Computed values

With PBEsol on r2SCAN+rVV10 geometries, we obtain for an m-ZrO2 (001) slab in vacuum (P21/c, 6 cation layers) (unpassivated slab, 2×1 in-plane supercell, 1 Sr in place of Zr and 1 missing O per 54 Å², dopants in the second cation plane) (remark: the same calculation in r2SCAN+rVV10 missed its lab check; the doped film is only metastable with the dopants in the middle) an E_seg relative to the middle of the film (negative means favorable) of -0.626 eV per Sr.

Calculations on a vacuum-separated Hf0.5Zr0.5O2 (010) slab containing 6 cation planes and constructed from the non-centrosymmetric orthorhombic structure (space group Pca2_1) (polar axis c, Hf and Zr in alternate planes, 2×1 cell, bare, doped with 1 Sr for Hf and 1 O vacancy per 53 Å² cell, dopants in the second cation layer) with PBEsol on r2SCAN+rVV10 geometries (remark: the same calculation in r2SCAN+rVV10 missed its lab check; includes a lasting rearrangement of the host with the dopants in the middle; includes a rearrangement of a face with the dopants in the middle) yield an E_seg relative to the middle of the film (negative means favorable) of 0.167 eV per Sr.